DFT results

Compound & System & Functional & Remark & Result \\
\hline
thermal ALD of Rh on Rh(111) using CpRh(C2H4)2 followed by N$_2$O & doses: 10 Pa for 2 s then 100 Pa for 10 s, with 5 s purges & a mean-field microkinetic model on r2SCAN+rVV10//rev-vdW-DF2 (worse than guessing on published processes) & this model missed its lab check; the model has no sink for the precursor's carbon, so any that stays limits growth; the slab's lower magnetic state isn't used; no growth of Rh, with solid C favoured; that may be false, as this functional puts deposition too far uphill; not yet steady & net growth per cycle of rhodium at a deposition temperature of 200 °C 0.00 atoms/nm² \\
thermal ALD of RhSi on Si-terminated MnP-type RhSi(011) (b < a < c) using CpRh(CO)2 followed by SiH$_3$N(CH$_3$)$_2$ & doses: 10 Pa for 2 s then 100 Pa for 10 s, with 5 s purges & a mean-field microkinetic model on rev-vdW-DF2 (worse than guessing on published processes) & this model missed its lab check; the model has no sink for the precursor's carbon, so any that stays limits growth; self-limited growth, with solid C favoured & net growth per cycle of rhodium at a deposition temperature of 300 °C 2.0 atoms/nm²; net growth per cycle of silicon at a deposition temperature of 300 °C 2.7 atoms/nm²; net growth per cycle of rhodium at a deposition temperature of 400 °C 8.4 atoms/nm²; net growth per cycle of silicon at a deposition temperature of 400 °C 11 atoms/nm² \\